DFT results

formula & space group & case & theory & remark & result \\
\hline
Zr2ZnN & Cmcm & (001) facet, 6.6 Å film & r2SCAN & - & density of states within about 0.2 eV of the Fermi energy 0.582 states/eV per atom \\
YScSb & P4/nmm & - & PBEsol & - & density of states within about 0.2 eV of the Fermi energy 0.857 states/eV per atom; GH 44.77 GPa; polycrystalline Young's modulus (Hill) 112.3 GPa; elastic constant C11 118.5 GPa; elastic constant C12 60.78 GPa; elastic constant C13 42.96 GPa \\
YScGa & - & (100) thin film, about 8 Å thick (on the ordered crystal's own axes), with Cd for the outermost Ga & HSEsol & - & density of states within about 0.2 eV of the Fermi energy 0.961 states/eV per atom \\
Ir2Ni & Immm & (110) facet, 13.0 Å film & HSE06 & - & density of states within about 0.2 eV of the Fermi energy 0.722 states/eV per atom \\
W3Mo & P4/nmm & (100) surface, 7.9 Å film & HSE06 & doubtful: the cells may differ in a second way, such as a distortion that only some of them made, so their differences needn't come from the stated change & density of states within about 0.2 eV of the Fermi energy 0.648 states/eV per atom \\
Ca4PdIn & C2/c & (001) surface, 5.6 Å film & HSE06 & - & density of states within about 0.2 eV of the Fermi energy 0.553 states/eV per atom \\
YWO4 & C2/c & (010) facet, 5.5 Å film & SG4 & doubtful: the cell's symmetry or starting geometry may have kept it from a lower structure & density of states within about 0.2 eV of the Fermi energy 0.710 states/eV per atom \\
WCo4Al & P-3m1 & (10-10) surface, 8.0 Å film & PBEsol & - & density of states within about 0.2 eV of the Fermi energy 1.391 states/eV per atom; DOS spin polarization near EF -25.92 %; largest atomic spin magnetic moment 1.272 μ_B \\
Ca6Pt5Au & Immm & (001) facet, 22.0 Å film & r2SCAN & - & density of states within about 0.2 eV of the Fermi energy 0.184 states/eV per atom \\
SrY4In5 & P4/mmm & - & WC & - & density of states within about 0.2 eV of the Fermi energy 0.599 states/eV per atom \\
Y3ScAg2 & P4/mmm & (101) surface, 13.6 Å film & r²SCAN+D3(BJ)-ATM & - & density of states within about 0.2 eV of the Fermi energy 1.037 states/eV per atom \\
Y2NiZn & P4/mmm & - & LDA & - & density of states within about 0.2 eV of the Fermi energy 0.618 states/eV per atom; average electron speed at the Fermi level 4.576 10⁵ m/s \\
ZrRuFeSn & F-43m & (110) facet, 8.9 Å film & BEEF-vdW & - & density of states within about 0.2 eV of the Fermi energy 0.759 states/eV per atom; DOS spin polarization near EF -51.99 %; largest atomic spin magnetic moment 2.112 μ_B \\
TaW4Mo4 & - & (100) film, about 10 Å thick (on the ordered crystal's own axes), with Cr for the outermost Mo & PBEsol & - & density of states within about 0.2 eV of the Fermi energy 0.879 states/eV per atom; DOS spin polarization near EF -15.08 %; largest atomic spin magnetic moment 2.545 μ_B \\
W2IrRh & P4/mmm & (110) facet, 3.9 Å film & r²SCAN+SOC & doubtful & density of states within about 0.2 eV of the Fermi energy 0.921 states/eV per atom \\
Ni5Ga2Si & I4/mmm & (100) facet, 9.1 Å film & r2SCAN & - & density of states within about 0.2 eV of the Fermi energy 0.722 states/eV per atom \\
Sc4SiTe3 & I4/mmm & (100) facet, 11.4 Å film & HSE06 & - & density of states within about 0.2 eV of the Fermi energy 0.367 states/eV per atom \\
ScGe & - & (001) thin film, about 10 Å thick, with Zr for the outermost Sc & LDA & - & density of states within about 0.2 eV of the Fermi energy 0.510 states/eV per atom \\
TiTa5W6 & Immm & (001) facet, 20.3 Å film & r2SCAN & - & density of states within about 0.2 eV of the Fermi energy 0.938 states/eV per atom \\
ScCoTiSi2 & C2/m & (010) surface, 7.7 Å film & HSE06 & - & density of states within about 0.2 eV of the Fermi energy 0.538 states/eV per atom \\
Pt2Ni5Ga2 & C2/m & (100) facet, 10.5 Å film & WC & - & density of states within about 0.2 eV of the Fermi energy 1.413 states/eV per atom \\
Y2FeNiGe4 & Amm2 & (010) surface, 4.1 Å film & PBEsol & - & density of states within about 0.2 eV of the Fermi energy 0.631 states/eV per atom \\
Sc3As2Se & Immm & (010) surface, 10.8 Å film & PBEsol & - & density of states within about 0.2 eV of the Fermi energy 0.272 states/eV per atom \\
NbRu5Si4 & P4/mmm & (110) surface, 8.2 Å film & TASK & - & density of states within about 0.2 eV of the Fermi energy 0.395 states/eV per atom \\
HfTa2Al2 & P4/mbm & - & rMS-RPBEl & - & density of states within about 0.2 eV of the Fermi energy 0.523 states/eV per atom \\
ordered InP0.5As0.5 & P4/mmm & (110) facet, 13.9 Å film & mBEEF & - & density of states within about 0.2 eV of the Fermi energy 0.616 states/eV per atom \\
BaMgCu2 & R-3m & (11-20) facet, 9.0 Å film & r²SCAN+SOC & - & density of states within about 0.2 eV of the Fermi energy 0.555 states/eV per atom \\
Rh6NiAl5 & Cmmm & (010) surface, 12.6 Å film & HISS & - & density of states within about 0.2 eV of the Fermi energy 0.195 states/eV per atom; DOS spin polarization near EF 5.19 %; largest atomic spin magnetic moment 1.442 μ_B \\
Sc2HfGa & - & (110) thin film, about 9 Å thick (on the ordered crystal's own axes), with Pb for the outermost Ga & HSE06 & - & density of states within about 0.2 eV of the Fermi energy 0.646 states/eV per atom \\
Co5Se8 & F-43m & (001) facet, 4.8 Å film & LDA & - & density of states within about 0.2 eV of the Fermi energy 0.683 states/eV per atom \\
Cu5Sb & - & (010) thin film, about 8 Å thick, with Bi for the outermost Sb & HISS & doubtful & density of states within about 0.2 eV of the Fermi energy 0.150 states/eV per atom \\
NiSn & P6/mmm & - & HSE06 & - & density of states within about 0.2 eV of the Fermi energy 0.469 states/eV per atom \\